Computed values

Pm-3m YZn(110) on Fm-3m PbTe(100) was studied in r2SCAN+rVV10 (remark: this method failed a lab check: work of separation), where its work of separation equals 1.51 J m⁻².
Within r2SCAN+rVV10, a film of TbZn (110) on ZnSnAs2 (110) is found to have a shortest interatomic distance across the interface of 2.50 Å and a potential step due to the interface dipole of -1.07 eV.
Within HSE06, NiSi2(110) contact to Si(110) with gallium substituted for silicon at the interface (1.59·10¹⁴ at./cm²) (remark: an idealized interface; the same calculation in r2SCAN failed its lab check) is found to have an energy change on moving the impurity from the main interface site to a substitutional site in the silicon interior of 1.31 eV, an E(Si site, 3rd atomic layer of Si) − E(main interface site) of 0.88 eV, a relative energy when substituting for Si in the first NiSi2 atomic layer (main interface site = 0) of 0.00 eV, a dopant energy on the Si lattice site in the second NiSi2 atomic layer from the interface, relative to the primary interface site of 0.04 eV and an energy for Si-site substitution in the NiSi2 interior with respect to the main interfacial site of -0.08 eV.
Within r2SCAN+rVV10 with HSE06 band edges, Pca21 HfO2(100) on P41212 SiO2(001) is found to have a ΔE_v (HfO2 relative to SiO2) of 1.60 eV and a ΔE_c (HfO2 relative to SiO2) of 0.09 eV.
Within r2SCAN+rVV10, K (110) bonded to Sr-terminated SrHfO3 (101) (remark: this method failed a lab check: a work of adhesion's change between two substrates) is found to have a work of separation of 0.39 J m⁻², a metal–substrate work of adhesion W_a (not exceeding 2σ_metal) of 0.26 J m⁻² and a wetting angle θ of 0 °.
Within r2SCAN with HSE06 band edges, InP3 in contact with 6H-SiC (000-1) (remark: this method failed its lab check) is found to have a φ_Bn of 0.77 eV and a φ_Bp of 2.14 eV.
a film of tetragonal BaTiO3 (100) on Zn3P2 (001) was studied in r2SCAN+rVV10, where its work of separation equals 0.95 J m⁻², its shortest interatomic distance across the interface equals 1.94 Å and its potential step due to the interface dipole equals -2.32 eV.
Within r2SCAN+rVV10, a film of TiAl (101) on Zr3GeO8 (101) is found to have a shortest interatomic distance across the interface of 1.89 Å and a potential step due to the interface dipole of 1.17 eV.
a film of cubic HfO2 (111) (distorted by relaxation) on hexagonal Co (0001) was studied in r2SCAN+rVV10 (remark: this method missed its lab check), where its out-of-plane static permittivity of the film's bulk crystal equals 31.9 and its surface-normal component of the film material's bulk electronic dielectric tensor equals 4.93.
Within r2SCAN with HSE06 band edges, ZrSi in contact with Si (001), with Ca segregation (remark: this method failed its lab check) is found to have a φ_Bn of 0.35 eV and a φ_Bp of 0.76 eV.
a crystalline TaN/Al2O3 stack was studied in r²SCAN (remark: a learned potential made the glass; this method failed its lab check), where its gate electrode EWF equals 4.647 eV.
Within r2SCAN+rVV10 with HSE06 band edges, a RuO2 (100)/MgAs4 (100) stack (remark: this method failed a lab check: a barrier's change between two metals on one substrate) is found to have a φ_Bn of 1.09 eV and a φ_Bp of 0.31 eV.
Within r²SCAN, Mo3Ga in contact with InGaP2 (001) is found to have an interface energy E_int of 0.71 J m⁻².
Within r²SCAN, a largely disordered Zr3Pb/ZrO2 stack, interfacial oxygen 4.5 nm⁻² (remark: a learned potential made the glass) is found to have a work function Φ of the detached electrode of 3.815 eV.
Within r2SCAN+rVV10 with HSE06 band edges, a Nb3Al2C (110)/InP (110) stack (remark: this method failed a lab check: a barrier's change between two metals on one substrate) is found to have a φ_Bn of 0.45 eV and a φ_Bp of 0.93 eV.
Within r2SCAN+rVV10 with HSE06 band edges, P63mc CdS(10-10) on P63/mmc InSe(0001) is found to have a ΔE_v (CdS relative to InSe) of -0.41 eV and a ΔE_c (CdS relative to InSe) of 0.66 eV.
a film of V3Sn (110) on BaMgF4 (010) was studied in r2SCAN+rVV10, where its shortest interatomic distance across the interface equals 1.97 Å and its potential step due to the interface dipole equals 1.36 eV.
Al (111) bonded to La2SiO5 (−101) was studied in r2SCAN+rVV10 with HSE06 band edges, where its φ_Bn equals 2.04 eV.
the Si–B0.8Al0.2O1.5 interface was studied in r2SCAN with hybrid band edges (remark: a learned potential made the glass; this method failed its lab check), where its conduction band offset (B0.8Al0.2O1.5 relative to Si) equals 2.571 eV and its valence band offset (hole barrier) equals 5.628 eV.
Ni2In in contact with α-Ga2O3 (0001) was studied in r2SCAN with HSE06 band edges (remark: this method failed its lab check), where its φ_Bn equals 1.30 eV and its φ_Bp equals 3.32 eV.
Within a dielectric-dependent hybrid+SOC, the SrZrO3/PbHfO3 heterojunction on a (001) SrSnO3 substrate is found to have a ΔE_v (SrZrO3 relative to PbHfO3) of -1.308 eV, a computed energy gap of SrZrO3 of 5.894 eV and a computed energy gap of PbHfO3 of 3.458 eV.
V2Ga5 in contact with AlP (001) was studied in r2SCAN with HSE06 band edges (remark: this method failed its lab check), where its φ_Bn equals 0.64 eV and its φ_Bp equals 1.62 eV.
P-3m1 CaMg2As2(0001) on P-3m1 TiS2(0001) was studied in r2SCAN+rVV10 with HSE06 band edges, where its ΔE_v (CaMg2As2 relative to TiS2) equals -0.03 eV and its ΔE_c (CaMg2As2 relative to TiS2) equals 1.19 eV.
Within r2SCAN+rVV10 with HSE06 band edges, a NiAs (10-10)/Y2SiO5 (11-1) stack (remark: this method failed a lab check: a barrier's change between two metals on one substrate) is found to have a φ_Bn of 2.98 eV and a φ_Bp of 3.58 eV.